First-principles data

Compound  Symmetry  Theory  Electron-phonon resistivity at 300 K [uOhm cm]
Sr2Pd2Al  Fdd2  DFT-r2SCAN  76
Rh2FeAl  Fm-3m  DFT-PBEsol  6
NiCu7  Fm-3m  DFT-r2SCAN  3
MnIr3  Pm-3m  DFT-PBEsol  19
Nb5S4  I4/m  DFT-r2SCAN  100
Sm2Pd2Cd  P4/mbm  DFT-r2SCAN  42
Nb2FeB2  P4/mbm  DFT-PBEsol  37
Li8Pb3  R-3m  DFT-r2SCAN  22
L21 TmPd2In  -  DFT-r2SCAN  17
CaRh6As4  P-6m2  DFT-r2SCAN  63
YNi3Al9  R32  DFT-r2SCAN  12
BaIrIn2  Cmcm  PBEsol with spin–orbit coupling  48